Computed values

Calculations on ScLa4 [I4/m] with r²SCAN yield a resistivity times mean free path, ρλ (along c) of 12.09 10⁻¹⁶ Ω m².
With GGA-PBEsol, we obtain for AlB2 [P6/mmm] a resistivity times mean free path, ρλ (along c) of 6.699 10⁻¹⁶ Ω m².
Calculations on AuRh3La2 [R-3m] (keeping the La2Rh3Ni lattice) with GGA-PBEsol yield a resistivity times mean free path, ρλ (along c) of 13.28 10⁻¹⁶ Ω m².
Calculations on Zn3PdNi2 [P4/mmm] (keeping the Rh2PdZn3 lattice) with GGA-PBEsol yield a resistivity times mean free path, ρλ (along c) of 9.796 10⁻¹⁶ Ω m².
Calculations on WV2C2 [R3m] with r²SCAN yield a resistivity times mean free path, ρλ (along c) of 6.250 10⁻¹⁶ Ω m².
With r²SCAN, we obtain for Cu2GaZn3 [P-4m2] a resistivity times mean free path, ρλ (along c) of 7.775 10⁻¹⁶ Ω m².
Calculations on BaSi2 [P6_3/mmc] with r²SCAN yield a resistivity times mean free path, ρλ (along c) of 28.94 10⁻¹⁶ Ω m².
Calculations on AlNiTa4 [I422] (keeping the Zr4NiAl lattice) with GGA-PBEsol yield a resistivity times mean free path, ρλ (along c) of 12.54 10⁻¹⁶ Ω m².
Calculations on Ti3CN2 [P-3m1] with r²SCAN yield a resistivity times mean free path, ρλ (along c) of 7.805 10⁻¹⁶ Ω m².
Calculations on Rh2Zr [P6_3/mmc] (keeping the NbRh2 lattice) with GGA-PBEsol yield a resistivity times mean free path, ρλ (along c) of 9.845 10⁻¹⁶ Ω m².
With GGA-PBEsol, we obtain for Sn2InAu2Sb [P-4m2] a resistivity times mean free path, ρλ (along c) of 11.96 10⁻¹⁶ Ω m².
Calculations on InGa2N2As [P3m1] with r²SCAN yield a resistivity times mean free path, ρλ (along c) of 126.3 10⁻¹⁶ Ω m².
Calculations on Ga2Pd2ScLa [P-3m1] with r²SCAN yield a resistivity times mean free path, ρλ (along c) of 12.66 10⁻¹⁶ Ω m².
Calculations on TaCdAg [P4/nmm] with r²SCAN yield a resistivity times mean free path, ρλ (along c) of 30.32 10⁻¹⁶ Ω m².
Calculations on Ni2CaAs2 [I4/mmm] with GGA-PBEsol yield a resistivity times mean free path, ρλ (along c) of 9.048 10⁻¹⁶ Ω m².
Calculations on Pd2V2C [R-3m] with r²SCAN yield a resistivity times mean free path, ρλ (along c) of 17.92 10⁻¹⁶ Ω m².
Calculations on AlNiGe [P4/nmm] with r²SCAN yield a resistivity times mean free path, ρλ (along c) of 19.14 10⁻¹⁶ Ω m².
With GGA-PBEsol, we obtain for Cu2Mg3Sr [P6/mmm] (keeping the SrMg3Ag2 lattice) a resistivity times mean free path, ρλ (along c) of 9.408 10⁻¹⁶ Ω m².
With r²SCAN, we obtain for ZnSrSi [P6_3/mmc] a resistivity times mean free path, ρλ (along c) of 175.4 10⁻¹⁶ Ω m².
Calculations on Zn3SrSi [I4mm] with GGA-PBEsol yield a resistivity times mean free path, ρλ (along c) of 13.27 10⁻¹⁶ Ω m², a Poisson's ratio (Hill average) of 0.239, a longitudinal speed of sound in a polycrystal of 4.773 km/s, a transverse speed of sound in a polycrystal of 2.794 km/s and an elastic Debye temperature of 347.3 K.
With r²SCAN, we obtain for Hf3RuGa2 [P4/mmm] a resistivity times mean free path, ρλ (along c) of 17.24 10⁻¹⁶ Ω m².
With r²SCAN, we obtain for VZrB4 [P6/mmm] a resistivity times mean free path, ρλ (along c) of 11.99 10⁻¹⁶ Ω m².
With GGA-PBEsol, we obtain for CaPt2BP [I4mm] (on the lattice of CaCo2BP) a resistivity times mean free path, ρλ (along c) of 7.969 10⁻¹⁶ Ω m².
With GGA-PBEsol, we obtain for ScNb3Zr2 [P-62m] a resistivity times mean free path, ρλ (along c) of 11.13 10⁻¹⁶ Ω m².